Computed values

formula & functional & remark & ΔE$_{r}$ (each adsorbed species calculated separately) [eV] \\
\hline
the reaction SiBrI3* → SiBrI2* + I* on Si-terminated TiSi(210) (axes b < c < a) & optB88-vdW//rev-vdW-DF2 & not checked against measurements; an adsorbate has partly split & -0.74 \\
*SiHBr$_{3}$ → *SiHBr$_{2}$ + *Br over Mo(110) & rev-vdW-DF2 & not checked against measurements & -2.63 \\